Crystal	Symmetry	Case	Functional	Calculated Eg (direct) [eV]	measured
In2Ga3AlAs6	No. 8	+2% axial strain in the [100] direction	HSE06@PBE	0.772	-
NaI (sodium iodide)	No. 225	at p = 1 GPa	DFT-LDA	3.760	NaI (Fm-3m) at ambient pressure: band gap 5.9 eV